Computed values

According to r2SCAN+U, Ba2CuRuO6 (I4/mmm) has a bare plasma frequency ω_pl of 1.55 eV, a square root of the mean-square Fermi velocity of 1.55 ×10⁵ m/s, an interconnect figure of merit ρλ of 33.4 ×10⁻¹⁶ Ω m², a min. plasma freq. of 0.16 eV, a largest intraband plasma frequency of 1.90 eV and a ρ × λ (best axis) of 22.4 ×10⁻¹⁶ Ω m². According to r²SCAN, ThNi4Cd (F-43m) has a bare plasma frequency ω_pl of 1.94 eV, a square root of the mean-square Fermi velocity of 2.32 ×10⁵ m/s and an interconnect figure of merit ρλ of 31.7 ×10⁻¹⁶ Ω m². At the r²SCAN level, Al2SiZr (Cmcm, orthorhombic) shows a bare plasma frequency ω_pl of 3.56 eV, a square root of the mean-square Fermi velocity of 5.55 ×10⁵ m/s, an interconnect figure of merit ρλ of 23.1 ×10⁻¹⁶ Ω m², a min. plasma freq. of 3.08 eV, a largest intraband plasma frequency of 4.34 eV and a ρ × λ (best axis) of 15.6 ×10⁻¹⁶ Ω m². At the r²SCAN level, C2GaZr3 (P63/mmc, hexagonal) shows a bare plasma frequency ω_pl of 3.63 eV, a square root of the mean-square Fermi velocity of 5.85 ×10⁵ m/s, an interconnect figure of merit ρλ of 22.1 ×10⁻¹⁶ Ω m², a min. plasma freq. of 1.63 eV, a largest intraband plasma frequency of 4.30 eV and a ρ × λ (best axis) of 16.0 ×10⁻¹⁶ Ω m². At the r²SCAN level, AuCa2Ga4Ir3 (P-4m2, tetragonal) shows a bare plasma frequency ω_pl of 4.02 eV, a square root of the mean-square Fermi velocity of 5.58 ×10⁵ m/s, an interconnect figure of merit ρλ of 17.5 ×10⁻¹⁶ Ω m², a min. plasma freq. of 3.51 eV, a largest intraband plasma frequency of 4.25 eV and a ρ × λ (best axis) of 15.5 ×10⁻¹⁶ Ω m². According to r²SCAN, CuPd4Se8 (F-43m, cubic) has a bare plasma frequency ω_pl of 2.58 eV, a square root of the mean-square Fermi velocity of 3.75 ×10⁵ m/s and an interconnect figure of merit ρλ of 28.1 ×10⁻¹⁶ Ω m². At the r²SCAN level, RuRh6Pt5 (Immm) shows a bare plasma frequency ω_pl of 5.94 eV, a square root of the mean-square Fermi velocity of 3.64 ×10⁵ m/s, an interconnect figure of merit ρλ of 5.57 ×10⁻¹⁶ Ω m², a min. plasma freq. of 5.76 eV, a largest intraband plasma frequency of 6.04 eV and a ρ × λ (best axis) of 5.24 ×10⁻¹⁶ Ω m². According to r2SCAN+U, YbV(AsO4)2 (C2/m) has a bare plasma frequency ω_pl of 0.51 eV, a square root of the mean-square Fermi velocity of 0.44 ×10⁵ m/s, an interconnect figure of merit ρλ of 113 ×10⁻¹⁶ Ω m², a min. plasma freq. of 0.20 eV, a largest intraband plasma frequency of 0.73 eV and a ρ × λ (best axis) of 68.7 ×10⁻¹⁶ Ω m². According to r²SCAN, BaPd6Si4 (P-6m2) has a bare plasma frequency ω_pl of 3.80 eV, a square root of the mean-square Fermi velocity of 5.26 ×10⁵ m/s, an interconnect figure of merit ρλ of 18.7 ×10⁻¹⁶ Ω m², a min. plasma freq. of 2.89 eV, a largest intraband plasma frequency of 5.16 eV and a ρ × λ (best axis) of 10.7 ×10⁻¹⁶ Ω m². At the r²SCAN level, SrPtZnSi2 (I-4m2) shows a bare plasma frequency ω_pl of 5.00 eV, a square root of the mean-square Fermi velocity of 7.71 ×10⁵ m/s, an interconnect figure of merit ρλ of 15.7 ×10⁻¹⁶ Ω m², a min. plasma freq. of 4.99 eV, a largest intraband plasma frequency of 5.01 eV and a ρ × λ (best axis) of 15.4 ×10⁻¹⁶ Ω m². At the r²SCAN level, ZrTi2Ni3PdAs4 (Pm) shows a bare plasma frequency ω_pl of 0.99 eV, a square root of the mean-square Fermi velocity of 2.03 ×10⁵ m/s, an interconnect figure of merit ρλ of 106 ×10⁻¹⁶ Ω m², a min. plasma freq. of 0.79 eV, a largest intraband plasma frequency of 1.16 eV and a ρ × λ (best axis) of 75.5 ×10⁻¹⁶ Ω m². At the r²SCAN level, P2Ru3 (P-3m1, trigonal) shows a bare plasma frequency ω_pl of 5.33 eV, a square root of the mean-square Fermi velocity of 5.90 ×10⁵ m/s, an interconnect figure of merit ρλ of 10.6 ×10⁻¹⁶ Ω m², a min. plasma freq. of 4.74 eV, a largest intraband plasma frequency of 5.60 eV and a ρ × λ (best axis) of 9.69 ×10⁻¹⁶ Ω m². According to r²SCAN, Cu2Pd7 (P-31m, trigonal) has a bare plasma frequency ω_pl of 5.43 eV, a square root of the mean-square Fermi velocity of 3.55 ×10⁵ m/s, an interconnect figure of merit ρλ of 7.55 ×10⁻¹⁶ Ω m², a min. plasma freq. of 5.15 eV, a largest intraband plasma frequency of 5.57 eV and a ρ × λ (best axis) of 7.18 ×10⁻¹⁶ Ω m². At the r²SCAN level, Cu2LaSi2 (I4/mmm, tetragonal) shows a bare plasma frequency ω_pl of 4.98 eV, a square root of the mean-square Fermi velocity of 7.56 ×10⁵ m/s, an interconnect figure of merit ρλ of 15.4 ×10⁻¹⁶ Ω m², a min. plasma freq. of 4.94 eV, a largest intraband plasma frequency of 5.04 eV and a ρ × λ (best axis) of 13.8 ×10⁻¹⁶ Ω m². According to r2SCAN+U, Ag7CrF12 (R-3, rhombohedral) has a bare plasma frequency ω_pl of 1.05 eV, a square root of the mean-square Fermi velocity of 1.48 ×10⁵ m/s, an interconnect figure of merit ρλ of 67.0 ×10⁻¹⁶ Ω m², a min. plasma freq. of 0.77 eV, a largest intraband plasma frequency of 1.17 eV and a ρ × λ (best axis) of 55.4 ×10⁻¹⁶ Ω m². According to r²SCAN, Mo6SiZn (Pm-3, cubic) has a bare plasma frequency ω_pl of 4.48 eV, a square root of the mean-square Fermi velocity of 5.29 ×10⁵ m/s and an interconnect figure of merit ρλ of 13.2 ×10⁻¹⁶ Ω m².